Formula, Case, Theory, Remark, Result
the reaction AlH(N(CH3)3)* → AlH* + N(CH3)3* on Al/Sc-terminated Al3Sc(111), -, harmonic transition-state theory on rev-vdW-DF2, this method missed its lab check on barriers, "log10(kf/s⁻¹) at 200 °C 7.8; log10(kf/s⁻¹) at 300 °C 8.8; log10(kf/s⁻¹) at 400 °C 9.5; log10(k_rev/s⁻¹) at 300 °C, per site at unit coverages 8.3"
"CHC(a) → CH(a) + C(a), NbSi2(10-12), Si termination", -, harmonic transition-state theory on r²SCAN+rVV10//rev-vdW-DF2, the same calculation in rev-vdW-DF2 missed its lab check on barriers, "log10(kf/s⁻¹) at 200 °C 0.1; log10(kf/s⁻¹) at 300 °C 2.4; log10(kf/s⁻¹) at 400 °C 4.1; log10(k_rev/s⁻¹) at 300 °C, per site at unit coverages 5.5"
the reaction SiFI3* → SiI3* + F* on Si-terminated CoSi2(111), -, harmonic transition-state theory on rev-vdW-DF2, "this method missed its lab check on barriers; a lower path, on which other bonds change too, may exist; only an estimate, as no saddle converged; further bonds break past the saddle", "log10(kf/s⁻¹) at 200 °C -0.3; log10(kf/s⁻¹) at 300 °C 2.0; log10(kf/s⁻¹) at 400 °C 3.6; log10(k_rev/s⁻¹) at 300 °C, per site at unit coverages -5.2; log10 of the reaction probability per gas-surface collision at 300 °C -10.0"
formation of acac* and Si(CH3)2* from Si(CH3)2(OC(CH3)(CHC(CH3)(O)))* on the (0001) surface of ruthenium, acac: acetylacetonate, harmonic transition-state theory on RPBE//rev-vdW-DF2, -, "log10(kf/s⁻¹) at 200 °C 8.6; log10(kf/s⁻¹) at 300 °C 9.4; log10(kf/s⁻¹) at 400 °C 10.0; log10(k_rev/s⁻¹) at 300 °C, per site at unit coverages 7.5"
adsorbed NH3 + adsorbed O → adsorbed NH2 + adsorbed OH on Si-terminated TaSi2(10-12), -, harmonic transition-state theory on r²SCAN+rVV10//rev-vdW-DF2, "the same calculation in rev-vdW-DF2 missed its lab check on barriers; the surface itself rearranges; the barrier may be too low, as DFT didn't follow the whole path", "log10 of the forward rate constant in s⁻¹ at 200 °C, per site at unit coverages 5.8; log10 of the forward rate constant in s⁻¹ at 300 °C, per site at unit coverages 6.9; log10 of the forward rate constant in s⁻¹ at 400 °C, per site at unit coverages 7.7"
"SiClOCH(CH2N(CH3)2)(CH3)* + Cl* formation from SiCl2OCH(CH2N(CH3)2)(CH3)* on (111)-oriented, Ni/Si-terminated NiSi", -, harmonic transition-state theory on RPBE//rev-vdW-DF2, -, "log10(kf/s⁻¹) at 200 °C 11.3; log10(kf/s⁻¹) at 300 °C 11.6; log10(kf/s⁻¹) at 400 °C 11.8; log10(k_rev/s⁻¹) at 300 °C, per site at unit coverages 5.6"
dissociation step *CHC → *CH + *C on the (111) facet of Mo, -, harmonic transition-state theory on RPBE//rev-vdW-DF2, -, "log10(kf/s⁻¹) at 200 °C 0.7; log10(kf/s⁻¹) at 300 °C 2.9; log10(kf/s⁻¹) at 400 °C 4.5; log10(k_rev/s⁻¹) at 300 °C, per site at unit coverages 6.2"
surface step CH3CH(CH3)NC(CH3)O* + O* → CH3C(CH3)NC(CH3)O* + OH* on the (111) face of copper, -, harmonic transition-state theory on optB88-vdW//rev-vdW-DF2, the same calculation in rev-vdW-DF2 missed its lab check on barriers, "log10 of the forward rate constant in s⁻¹ at 200 °C, per site at unit coverages 4.2; log10 of the forward rate constant in s⁻¹ at 300 °C, per site at unit coverages 5.7; log10 of the forward rate constant in s⁻¹ at 400 °C, per site at unit coverages 6.8; log10(k_rev/s⁻¹) at 300 °C, per site at unit coverages 8.6"